DFT results

Task: estimate the r²SCAN + dilute-defect thermodynamics with r²SCAN vibrations result for antisite–interstitial pair (Mo_Si + Si_i) in MoSi2 (No. 139) (lowest-energy structure identified) (remark: not checked against measurements; may not be converged with the cell's size).
Answer: log10 of the equilibrium concentration per lattice site at 400 °C (stoichiometric crystal) -61.0, log10 of the equilibrium concentration per lattice site at 400 °C (0.2 at.% excess Mo) -39.2 and log10 of the equilibrium concentration per lattice site at 400 °C (0.2 at.% excess Si) -75.7